First-principles data

a-InGaZnO$_{4}$ at a low density of 5.24 g/cm³, O atom (bonded to 1 In, 1 Ga and 1 Zn; 3.42 Å from the defect) at interstitial H (charge -1; as a hydroxyl; nearest metals Ga at 2.5 Å, Ga at 2.7 Å, In at 2.7 Å, Ga at 3.3 Å and Zn at 3.3 Å); LAK on r²SCAN geometries (remark: such values missed their lab check; a learned potential made the glass; metals trap two of the electrons, and in HSE06 such forms are almost never as stable as charge +1; includes a lasting rearrangement of the glass); ¹⁷O C_Q 6.40 MHz